compound & space group & method & remark & result \\
\hline
Sn₃Ge₃Se₄Te₂ & Cm & PET-OMat-S (machine-learned potential) & - & Voigt–Reuss–Hill shear modulus 15.89 GPa; polycrystalline Young's modulus (Hill) 40.51 GPa; polycrystalline Poisson's ratio ν (Hill average) 0.275 \\
ZrFeNiSi2 & I-4m2 & MACE-MPA-0 (machine-learned potential) & - & Voigt–Reuss–Hill shear modulus 88.03 GPa; polycrystalline Young's modulus (Hill) 224.4 GPa; single-crystal elastic constant C11 258.7 GPa; single-crystal elastic constant C12 90.76 GPa; single-crystal elastic constant C13 135.9 GPa; single-crystal elastic constant C33 257.7 GPa \\
Mg₂Al₃GaS₄Se₄ & P1 & GGA-PBEsol & - & Voigt–Reuss–Hill shear modulus 19.67 GPa; polycrystalline Young's modulus (Hill) 50.27 GPa; highest Γ-point phonon frequency of the simulation cell 436.7 cm^-1; energy of mixing ΔE_mix (reference states: MgGa₂S₂Se₂ and MgAl₂S₂Se₂, both in space group P1) 1.068 meV atom⁻¹; polycrystalline Poisson's ratio ν (Hill average) 0.278; aggregate compressional wave velocity VP 4.426 km/s \\
Sc-Pd-Ni-Zn compound Sc₄PdNi₂Zn & R3̄m & PET-OMat-S (machine-learned potential) & - & Voigt–Reuss–Hill shear modulus 32.98 GPa; polycrystalline Young's modulus (Hill) 88.96 GPa; single-crystal elastic constant C11 149.4 GPa; single-crystal elastic constant C12 75.35 GPa; single-crystal elastic constant C13 68.73 GPa; single-crystal elastic constant C33 156.4 GPa \\
CsLi₂BiBr₆ (cesium lithium bismuth bromide) & R3̄ & PET-OMat-S+D3(BJ) (machine-learned potential) & - & Voigt–Reuss–Hill shear modulus 6.38 GPa; polycrystalline Young's modulus (Hill) 16.49 GPa; single-crystal elastic constant C11 27.67 GPa; single-crystal elastic constant C12 9.40 GPa; single-crystal elastic constant C13 6.68 GPa; single-crystal elastic constant C33 20.05 GPa \\
MgSc2N & P63/mmc & PET-OMat-S (machine-learned potential) & - & Voigt–Reuss–Hill shear modulus 35.83 GPa; polycrystalline Young's modulus (Hill) 92.54 GPa; single-crystal elastic constant C11 161.3 GPa; single-crystal elastic constant C12 57.73 GPa; single-crystal elastic constant C13 23.90 GPa; single-crystal elastic constant C33 139.7 GPa \\
Co₂NiPd₂Pt₅Cu₆ & P1 & PET-OMat-S (machine-learned potential) & - & Voigt–Reuss–Hill shear modulus 57.04 GPa; polycrystalline Young's modulus (Hill) 154.5 GPa; highest Γ-point phonon frequency of the simulation cell 250.7 cm^-1; energy of mixing ΔE_mix (reference states: Co₂Ni₃Pt₅Cu₆ and Co₂Pd₃Pt₅Cu₆, both in space group P1) 9.828 meV atom⁻¹; polycrystalline Poisson's ratio ν (Hill average) 0.354; aggregate compressional wave velocity VP 4.322 km/s \\
Sr5CaZn4 & P4/mmm & PET-OMAD-S (machine-learned potential) & - & Voigt–Reuss–Hill shear modulus 16.76 GPa; polycrystalline Young's modulus (Hill) 40.57 GPa; single-crystal elastic constant C11 47.07 GPa; single-crystal elastic constant C12 11.65 GPa; single-crystal elastic constant C13 13.85 GPa; single-crystal elastic constant C33 37.75 GPa \\
LaMnTiGe2 & I-4m2 & MACE-MPA-0 (machine-learned potential) & - & Voigt–Reuss–Hill shear modulus 48.37 GPa; polycrystalline Young's modulus (Hill) 121.9 GPa; single-crystal elastic constant C11 132.9 GPa; single-crystal elastic constant C12 53.42 GPa; single-crystal elastic constant C13 64.57 GPa; single-crystal elastic constant C33 132.6 GPa \\
InGa₄Te₇ (indium gallium telluride) & Pmn2₁ & PET-OMat-S (machine-learned potential) & - & Voigt–Reuss–Hill shear modulus 9.04 GPa; polycrystalline Young's modulus (Hill) 21.61 GPa; polycrystalline Poisson's ratio ν (Hill average) 0.195 \\
CsCuF₃ (cesium copper fluoride) & P4/mbm & GGA-PBEsol & doubtful & Voigt–Reuss–Hill shear modulus 18.75 GPa; polycrystalline Young's modulus (Hill) 47.20 GPa; single-crystal elastic constant C11 44.48 GPa; single-crystal elastic constant C12 9.70 GPa; single-crystal elastic constant C13 25.84 GPa; single-crystal elastic constant C33 130.6 GPa \\
Rh-Ag-In compound Rh₅AgIn₄ & P4/mmm & PET-MAD-S 1.6 (machine-learned potential) & - & Voigt–Reuss–Hill shear modulus 59.51 GPa; polycrystalline Young's modulus (Hill) 157.3 GPa; single-crystal elastic constant C11 188.6 GPa; single-crystal elastic constant C12 131.7 GPa; single-crystal elastic constant C13 118.8 GPa; single-crystal elastic constant C33 206.9 GPa \\
InAl₃P₄ (indium aluminum phosphide) & Pmm2 & GGA-PBEsol & - & Voigt–Reuss–Hill shear modulus 41.86 GPa; polycrystalline Young's modulus (Hill) 107.2 GPa; polycrystalline Poisson's ratio ν (Hill average) 0.281; Vickers hardness (empirical model) 6.321 GPa; aggregate compressional wave velocity VP 6.681 km/s; S-wave velocity of the polycrystalline material 3.689 km/s \\
Fe-Sn compound Fe₃Sn & Fm3̄m & MACE-MPA-0 (machine-learned potential) & - & Voigt–Reuss–Hill shear modulus 50.46 GPa; polycrystalline Young's modulus (Hill) 137.1 GPa; single-crystal elastic constant C11 191.0 GPa; single-crystal elastic constant C12 146.0 GPa; single-crystal elastic constant C44 85.91 GPa; polycrystalline Poisson's ratio ν (Hill average) 0.358 \\
NaCrSe₂ (sodium chromium selenide) & R3m & GGA-PBEsol & - & Voigt–Reuss–Hill shear modulus 25.75 GPa; polycrystalline Young's modulus (Hill) 66.43 GPa; single-crystal elastic constant C11 104.7 GPa; single-crystal elastic constant C12 32.95 GPa; single-crystal elastic constant C13 29.09 GPa; single-crystal elastic constant C33 85.76 GPa \\
TiNi₂Si₆ (titanium nickel silicide) & P3̄m1 & PET-OMat-S (machine-learned potential) & - & Voigt–Reuss–Hill shear modulus 59.95 GPa; polycrystalline Young's modulus (Hill) 155.6 GPa; single-crystal elastic constant C11 204.2 GPa; single-crystal elastic constant C12 111.6 GPa; single-crystal elastic constant C13 74.08 GPa; single-crystal elastic constant C33 227.9 GPa \\
PbBi₂O₆ (lead bismuth oxide) & P3̄1m & MACE-MPA-0 (machine-learned potential) & - & Voigt–Reuss–Hill shear modulus 30.78 GPa; polycrystalline Young's modulus (Hill) 79.99 GPa; single-crystal elastic constant C11 159.4 GPa; single-crystal elastic constant C12 86.83 GPa; single-crystal elastic constant C13 40.40 GPa; single-crystal elastic constant C33 56.67 GPa \\
BaO₄ (barium oxide) & C2/c & SevenNet-0 (machine-learned potential) & doubtful: it relaxed to a cell whose proportions differ from the given one's by over 8% & Voigt–Reuss–Hill shear modulus 14.11 GPa; polycrystalline Young's modulus (Hill) 38.04 GPa; polycrystalline Poisson's ratio ν (Hill average) 0.348; aggregate compressional wave velocity VP 3.735 km/s; S-wave velocity of the polycrystalline material 1.805 km/s; Debye characteristic temperature from elastic data 242.6 K \\
Y₈C₂BiSb₃ & Amm2 & MACE-MPA-0 (machine-learned potential) & - & Voigt–Reuss–Hill shear modulus 23.05 GPa; polycrystalline Young's modulus (Hill) 61.80 GPa; highest Γ-point phonon frequency of the simulation cell 498.8 cm^-1; energy of mixing ΔE_mix (reference states: Y₄CSb₂ and Y₄CBi₂, both in space group I4/mmm) 1.033 meV atom⁻¹; polycrystalline Poisson's ratio ν (Hill average) 0.341; aggregate compressional wave velocity VP 3.985 km/s \\
Zr2ZnN & Cmcm & MACE-MPA-0 (machine-learned potential) & - & Voigt–Reuss–Hill shear modulus 75.14 GPa; polycrystalline Young's modulus (Hill) 190.8 GPa; highest Γ-point phonon frequency of the simulation cell 437.8 cm^-1; polycrystalline Poisson's ratio ν (Hill average) 0.270; aggregate compressional wave velocity VP 5.868 km/s; S-wave velocity of the polycrystalline material 3.296 km/s \\
K5H3F2 & C2/m & GGA-PBEsol & - & Voigt–Reuss–Hill shear modulus 13.96 GPa; polycrystalline Young's modulus (Hill) 34.34 GPa; polycrystalline Poisson's ratio ν (Hill average) 0.230; aggregate compressional wave velocity VP 4.515 km/s; S-wave velocity of the polycrystalline material 2.674 km/s \\
MgHgSi2As4 & Ama2 & SevenNet-0 (machine-learned potential) & - & Voigt–Reuss–Hill shear modulus 12.40 GPa; polycrystalline Young's modulus (Hill) 34.47 GPa; polycrystalline Poisson's ratio ν (Hill average) 0.390; aggregate compressional wave velocity VP 3.789 km/s; S-wave velocity of the polycrystalline material 1.609 km/s; Debye characteristic temperature from elastic data 184.8 K \\
Zr2CoPt & Pmc21 & MACE-MPA-0 (machine-learned potential) & - & Voigt–Reuss–Hill shear modulus 40.04 GPa; polycrystalline Young's modulus (Hill) 109.9 GPa; polycrystalline Poisson's ratio ν (Hill average) 0.373; aggregate compressional wave velocity VP 4.429 km/s; S-wave velocity of the polycrystalline material 1.994 km/s; Debye characteristic temperature from elastic data 255.5 K \\
Pb₄AtI₇ & Cm & rVV10 & - & Voigt–Reuss–Hill shear modulus 7.09 GPa; polycrystalline Young's modulus (Hill) 18.64 GPa; highest Γ-point phonon frequency of the simulation cell 120.1 cm^-1; energy of mixing ΔE_mix (reference states: PbAt₂ and PbI₂, both in space group P63mc) 0.306 meV atom⁻¹; polycrystalline Poisson's ratio ν (Hill average) 0.314; direction-averaged hole mass mh (harmonic mean) 0.605 mₑ \\
V-Rh compound V₄Rh & C2/m & SevenNet-l3i5 (machine-learned potential) & - & Voigt–Reuss–Hill shear modulus 46.46 GPa; polycrystalline Young's modulus (Hill) 128.6 GPa; polycrystalline Poisson's ratio ν (Hill average) 0.383; aggregate compressional wave velocity VP 5.721 km/s; S-wave velocity of the polycrystalline material 2.488 km/s; Debye characteristic temperature from elastic data 350.8 K \\
Zn₂Ge₃O₈ & C2/m & MACE-MPA-0 (machine-learned potential) & - & Voigt–Reuss–Hill shear modulus 39.43 GPa; polycrystalline Young's modulus (Hill) 108.0 GPa; polycrystalline Poisson's ratio ν (Hill average) 0.369; aggregate compressional wave velocity VP 5.827 km/s; S-wave velocity of the polycrystalline material 2.656 km/s; Debye characteristic temperature from elastic data 402.1 K \\
CdHg₃SSe₃ & Amm2 & MACE-MPA-0 (machine-learned potential) & - & Voigt–Reuss–Hill shear modulus 12.45 GPa; polycrystalline Young's modulus (Hill) 33.91 GPa; highest Γ-point phonon frequency of the simulation cell 214.0 cm^-1; energy of mixing ΔE_mix (reference states: Cd₄SSe₃ and Hg₄SSe₃, both in space group Amm2) -0.530 meV atom⁻¹; polycrystalline Poisson's ratio ν (Hill average) 0.361; aggregate compressional wave velocity VP 2.898 km/s \\
Ag₂CdHg₃Al₂S₈ & C2 & PET-OMat-S (machine-learned potential) & - & Voigt–Reuss–Hill shear modulus 12.52 GPa; polycrystalline Young's modulus (Hill) 34.41 GPa; highest Γ-point phonon frequency of the simulation cell 395.4 cm^-1; energy of mixing ΔE_mix (reference states: AgCd₂AlS₄ and AgHg₂AlS₄, both in space group Ama2) -1.486 meV atom⁻¹; polycrystalline Poisson's ratio ν (Hill average) 0.374; aggregate compressional wave velocity VP 3.432 km/s \\
Na₃Cu₃P₂Se₄S₄ & P1 & PET-OMat-S+D3(BJ) (machine-learned potential) & - & Voigt–Reuss–Hill shear modulus 11.70 GPa; polycrystalline Young's modulus (Hill) 32.01 GPa; highest Γ-point phonon frequency of the simulation cell 514.4 cm^-1; energy of mixing ΔE_mix (reference states: Na₃Cu₃P₂S₈ and Na₃Cu₃P₂Se₈, both in space group P1) 1.721 meV atom⁻¹; polycrystalline Poisson's ratio ν (Hill average) 0.368; aggregate compressional wave velocity VP 3.858 km/s \\
TiW8 & I4/mmm & EAM (force field) & - & Voigt–Reuss–Hill shear modulus 141.4 GPa; polycrystalline Young's modulus (Hill) 362.1 GPa; single-crystal elastic constant C11 439.8 GPa; single-crystal elastic constant C12 191.7 GPa; single-crystal elastic constant C13 186.9 GPa; single-crystal elastic constant C33 461.4 GPa \\
MgBi₂F₁₂ (magnesium bismuth fluoride) & P1̄ & rVV10 & - & Voigt–Reuss–Hill shear modulus 16.57 GPa; polycrystalline Young's modulus (Hill) 40.39 GPa; polycrystalline Poisson's ratio ν (Hill average) 0.219 \\
Ti4Ir2Co & R-3m & MACE-MPA-0 (machine-learned potential) & - & Voigt–Reuss–Hill shear modulus 54.90 GPa; polycrystalline Young's modulus (Hill) 148.1 GPa; single-crystal elastic constant C11 234.7 GPa; single-crystal elastic constant C12 123.9 GPa; single-crystal elastic constant C13 128.4 GPa; single-crystal elastic constant C33 237.6 GPa \\